Formula & Symmetry & Method & Remark & Result \\
\hline
silver aluminum oxide (AgAlO₂) & #123 & PBE+D3(BJ) & doubtful & density of states within about 0.2 eV of the Fermi level 0.137 states/eV per atom \\
CeCu2Ge2 & I4/mmm & AM05 & doubtful & density of states within about 0.2 eV of the Fermi level 1.177 states/eV per atom; spin polarisation near the Fermi level 62.17 % \\